DFT results

Compound, Space group, Theory, Remark, Random-phase-approximation (RPA) formation energy [eV atom⁻¹]
tetragonal LaAlGe (lanthanum aluminum germanide), I4_1md, the RPA on formation and cohesion (on PBEsol's orbitals), -, -0.79
tetragonal Sc2Ni2Sn, P4/mbm, the RPA on formation and cohesion (on PBEsol's orbitals), from white Sn, -0.62